First-principles data

Crystal, Space group, System, Functional, Remark, Result
As2 S1 Se2, Cm, "atomically thin sheet, 1L", PBE+D3(BJ), -, average nearest-neighbor distance 2.443 Å; distance between the outermost atomic planes 5.883 Å; unit-cell parameter a 3.690 Å; unit-cell edge length b 9.169 Å
Co2 Rh1, Immm, "(010) surface plane, 3.6 Å thick film", PBE, -, average nearest-neighbor distance 2.402 Å; film thickness (nucleus to nucleus) 1.823 Å; separation of the closest pair of atoms 2.369 Å
Cu1 Ru2 Ti1, P4/mmm, "(110) surface plane, 8.7 Å thick film", PBEsol, -, average nearest-neighbor distance 2.519 Å; film thickness (nucleus to nucleus) 7.220 Å; separation of the closest pair of atoms 2.493 Å
Br6 Fe1 V1, R3, "atomically thin sheet, 2 monolayers", rev-vdW-DF2, not the ground state, average nearest-neighbor distance 2.512 Å; distance between the outermost atomic planes 8.900 Å; mean interlayer d-spacing 6.001 Å